At the r2SCAN+rVV10 level, one W adatom on TiN(111) fully covered with NH at the bulk-continuation N sites (unreacted with the surface) (remark: this method missed its lab check; rests on an intact structure that is metastable against reacting with the surface; an idealized termination) shows an adatom adsorption energy vs. free atom, sign chosen so that positive means bound of 4.11 eV.